Simulation summary

When the (1 0 0) surface of V$_{7}$Si (I4/mmm) (4.2 Å film) is calculated with r2SCAN, the average nearest-neighbor distance is 2.305 Å, the slab thickness between the outermost nuclei is 2.385 Å and the minimum nearest-neighbour distance is 2.267 Å.
We ran r2SCAN on neutral indium on the rhodium site in RhIn$_{4}$ (P2/m) (30-atom cell) and found that its average outward relaxation of the first-neighbor shell around the defect is 0.198 Å and its maximum displacement of a host atom from its unrelaxed position is 0.221 Å.
When Hf3Nb2Mo3C4 (P3m1) is calculated with LDA (remark: doubtful: it includes the strain energy of another functional's geometry), the E$_{form}$ is -0.24 eV per atom.
When ordered In$_{0.875}$Ga$_{0.125}$Se$_{0.75}$S$_{0.25}$ (P1) is calculated with HSE06+D3(BJ), the calculated largest gap near E$_{F}$ is 1.296 eV and the calculated energy of the lowest unoccupied state relative to the highest occupied state is 1.296 eV.
When the (11$\bar{2}$0) surface of ordered In$_{0.5}$Al$_{0.5}$As (P3m1) (12.4 Å film) is calculated with HSE06, the IP is 5.50 eV.
We ran r2SCAN+SOC on Sc4HfRu (P4/mmm) and found that its electronic density of states near the Fermi level (within about 0.4 eV) is 0.949 states/eV per atom.
When neutral neon at an interstitial site in TiTaAlC (P$\bar{6}$m2) (32-atom cell, from the pure elements) is calculated with MACE-MPA-0 (machine-learned potential), the formation energy E$_{f}$ is 0.19 eV.
When MgZr$_{6}$Al (P4/mmm) is calculated with r2SCAN+SOC, the electronic density of states near the Fermi level (within about 0.4 eV) is 0.887 states/eV per atom.
We ran SCAN+rVV10 on neutral tellurium on the selenium site in Pb$_{7}$S$_{2}$Se$_{2}$Te$_{3}$ (C2/m) (42-atom cell, from the pure elements) (remark: doubtful: it includes the strain energy of another functional's geometry) and found that its formation energy E$_{f}$ is 0.41 eV.
When the (1 0 0) surface of Pt$_{2}$Pd$_{2}$Ni$_{5}$ (C2/m) (5.2 Å film) is calculated with N12, the WF is 4.44 eV.
When a neutral Cu interstitial in PbCdSn2Se4 (P-1) (32-atom cell) is calculated with r2SCAN+rVV10+SOC, the calculated largest gap near E$_{F}$ is 0.386 eV and the calculated energy of the lowest unoccupied state relative to the highest occupied state is 0.000 eV.
When neutral tellurium on the selenium site in a sheet of Pt$_{3}$TeS$_{4}$Se (36-atom cell, from the pure elements) is calculated with r2SCAN, the formation energy E$_{f}$ is 0.29 eV.